Calculated properties

| Compound | Space group | Method | Enthalpy of formation [eV per atom] |
|---|---|---|---|
| Ca2TiO4 | P4122 | HSE06 | -3.2 |